PET-OMat-S (machine-learned potential) run on Al1 Au1 Ca1 Mg1 (Cmc2_1) finished: E_f = -0.5 eV per atom
HSE06 run on Nb1 Rh1 Zn1 (I4mm) (remark: doubtful: it includes the strain energy of another functional's geometry) finished: E_f = -0.4 eV per atom
r²SCAN+D3(BJ) run on Hf1 S1 Se5 Ti2 (P3m1) finished: E_f = -1.4 eV per atom
PET-MAD-S 1.6 (machine-learned potential) run on CuAsS2 (Pnma) finished: E_f = -0.2 eV per atom
LAK run on Ag4 Cd2 S1 Se7 Si2 (Pm) (remark: doubtful: it includes the strain energy of another functional's geometry) finished: E_f = -0.5 eV per atom
PET-OMat-S (machine-learned potential) run on Ni3 W1 Zn2 (P4/mmm) finished: E_f = -0.2 eV per atom
optB88-vdW run on Hg2 S5 Se1 Zn4 (R3m) (remark: doubtful: it includes the strain energy of another functional's geometry) finished: E_f = -0.6 eV per atom
AM05 run on Ba1 Bi1 Li1 (P4/nmm) (remark: doubtful: it includes the strain energy of another functional's geometry) finished: E_f = -0.8 eV per atom
PBEsol+D3 run on Ag3 F1 O4 S1 (P-43m) (remark: doubtful: it includes the strain energy of another functional's geometry) finished: E_f = -0.9 eV per atom
optB88-vdW run on TaS2H (R3m) finished: E_f = -1.1 eV per atom
HSE06 run on Pd1 Pt1 Ti1 Zn1 (I-4m2) (remark: doubtful: it includes the strain energy of another functional's geometry) finished: E_f = -0.9 eV per atom
revTPSS run on Ir1 Mg2 Ni1 (Fm-3m) finished: E_f = -0.2 eV per atom